Computed values

We ran DFT-r2SCAN on tetragonal NbAl3 in I4/mmm (D0_22 structure, biaxial tension in (110) with ε₁₁ = ε₂₂, σ₃₃ = 0 along the plane normal) and found that its stiffness of the softest long-wavelength acoustic wave (at 8% biaxial strain) is 46.9 GPa and its stiffness of the softest long-wavelength acoustic wave (at 12% biaxial strain) is 33.0 GPa.
We ran r2SCAN+rVV10 on the reaction O-H* + O-In(OH)2* → (O)2In(OH)* + H2O (condensation; following O-H* + InMe3 → O-InMe2* + CH4 and then O-InMe2* + H2O → O-InMe(OH)* + CH4 and then O-InMe(OH)* + H2O → O-In(OH)2* + CH4; the grafted In is bonded to one O and one OH of the surface) on OH-terminated amorphous SiO2 (4.1 OH nm⁻²) (simulation box cross-sectional area: 1.45 nm2) (remark: not checked against measurements; one patch of a glass that a learned potential made) and found that its reaction energy (to the separated products) is 1.00 eV, its reaction energy (to the separated products, at the best site found) is 0.89 eV, its reaction energy (to the adsorbed products, before desorption) is 0.05 eV and its desorption energy of the gaseous product is 0.95 eV.